[PBEsol] NH₂/NH-terminated β-Si₃N₄(0001) (6.0 NH₂ nm⁻², 6.0 NH nm⁻²), band of the symmetric C-H stretch of CH3 bonded to N (3 modes per cell) at the reacting site before the step N-Hf(NH2)(NMe2)2* + NH3 → N-Hf(NH2)2(NMe2)* + HNMe2 (earlier: Hf(NMe2)4 binds at N-H and loses NMe2 as HNMe2, then NH3 replaces the grafted group's NMe2 with NH2, releasing HNMe2), 1.5 nm² cell (remark: such values missed their lab check in r2SCAN+rVV10): intensity-weighted mean harmonic frequency = 2835 1/cm
[PBEsol at r2SCAN's lattice] ferroelectric orthorhombic HfO₂, complex formed by hafnium-site strontium and the hydrogen interstitial, charge -1, C1 symmetry, local vibrational mode: the highest of 3, mainly a stretch of O-H (remark: the structure may be metastable in r2SCAN): harmonic vibrational frequency = 3383 1/cm
[PBEsol] SiO₂(101) (α-cristobalite, 4.9 single silanols/nm²), band of the O-H stretch of OH bonded to Si (one mode per cell) at the reacting site before the step O-SiMe3* + AlMe2(OiPr) → O-AlMe(OiPr)* + SiMe4 (earlier: SiMe3(NMe2) binds at O-H and loses NMe2 as HNMe2), 1.6 nm² cell (remark: such values missed their lab check in r2SCAN+rVV10): harmonic frequency = 3652 1/cm
[rev-vdW-DF2] Ru(0001) (clean), band of the symmetric C-H stretch of CH3 bonded to Si (one mode per cell) at the reacting site after the step SiHMe3 → SiMe3* + H*, 1.0 nm² cell (remark: such values missed their lab check in r2SCAN+rVV10; the product may have lower forms): harmonic frequency = 2916 1/cm